[MGGAC] lanthanum iron oxide (space group Pnma, No. 62), N_{O} center (5-fold site), 1 in 24: DOS within ~0.4 eV of E_F = 0.261 states/eV per atom, spin polarisation near the Fermi level = -29.75 %, total magnetic moment per cell = 34.96 μB, largest single-site spin moment (m_max) = 3.937 μB
[HSE06 hybrid DFT] RuCoAl (space group F-43m, No. 216), neutral V_{Ru} center, 24-atom cell: DOS within ~0.4 eV of E_F = 0.372 states/eV per atom, spin polarisation near the Fermi level = -2.03 %, total magnetic moment per cell = 21.54 μB, largest single-site spin moment (m_max) = 2.279 μB
[HSE06 hybrid DFT] La2Ni3IrSn4 (space group P-4m2, No. 115), neutral V_{Sn} center (site 1 of 3), 30-atom cell: DOS within ~0.4 eV of E_F = 0.550 states/eV per atom
[r²SCAN+D3(BJ)] MgScNb2N4 (space group P2/m, No. 10), O_{N} center (next to 2 Mg, 3 Nb and 1 Sc), 1 in 16 (remark: doubtful: the cells may differ in a second way, such as a distortion that only some of them made, so their differences needn't come from the stated change): DOS within ~0.4 eV of E_F = 0.210 states/eV per atom
[r2SCAN meta-GGA] Y6PdBi2 (space group P31m, No. 157): DOS within ~0.4 eV of E_F = 1.134 states/eV per atom
[r²SCAN+SOC] Ba5Ca (space group P4/mmm, No. 123), neutral Ca_{i} center, 24-atom cell: DOS within ~0.4 eV of E_F = 1.436 states/eV per atom
[DFT (PBEsol)] LaMn2Al2C (space group P4/mmm, No. 123), neutral Al_{Mn} center, 24-atom cell: DOS within ~0.4 eV of E_F = 0.618 states/eV per atom, spin polarisation near the Fermi level = -11.56 %, total magnetic moment per cell = 3.295 μB, largest single-site spin moment (m_max) = 0.999 μB
[HSE06 hybrid DFT] FeNi4Zn3 (space group P4/mmm, No. 123) (remark: doubtful: it relaxed to a cell whose proportions differ from the given one's by over 8%): DOS within ~0.4 eV of E_F = 0.244 states/eV per atom, spin polarisation near the Fermi level = -6.29 %, largest single-site spin moment (m_max) = 3.490 μB
[DFT (PBEsol)] ZrWN (space group P4/nmm, No. 129), neutral V_{N} center, 24-atom cell: DOS within ~0.4 eV of E_F = 0.813 states/eV per atom
[SG4] HfTa2WC4 (space group R3m, No. 160), Zr_{Ta} center (site 3 of 4), 6.25% Zr (remark: doubtful: the cells may differ in a second way, such as a distortion that only some of them made, so their differences needn't come from the stated change): DOS within ~0.4 eV of E_F = 0.284 states/eV per atom
[MS0] Ti2Cr2GaS8 (space group Imm2, No. 44), P_{S} center (next to 2 Cr, 1 Ga and 1 Ti), 1 in 16: DOS within ~0.4 eV of E_F = 0.135 states/eV per atom, spin polarisation near the Fermi level = 32.24 %, total magnetic moment per cell = 12.79 μB, largest single-site spin moment (m_max) = 2.848 μB
[SCAN+rVV10] Tl2VF6 (space group Fm-3m, No. 225): DOS within ~0.4 eV of E_F = 0.462 states/eV per atom, spin polarisation near the Fermi level = 100 %, largest single-site spin moment (m_max) = 1.016 μB